DFT results

r2SCAN+rVV10 gives the reaction Ge2H5* → GeH* + GeH4(g) (elimination from an adsorbed fragment; the group's GeH3 leaves with one of its own H atoms) at the two atoms of one dimer (Ge-Ge2H5 and Ge-H) on otherwise H-passivated Si(001)-2×1 surface (slab model with a 2.36 nm² lateral cell) (remark: the saddle covers only part of the step) a TS distance between the Ge and H atoms that become bonded of 1.81 Å, a d(Ge–Ge) at the TS (bond cleaved) of 2.56 Å, a transition-state interatomic distance of the Ge–H bond broken in the reaction of 1.73 Å and a lower bound on the imaginary mode frequency at the first-order saddle point of 259 cm-1.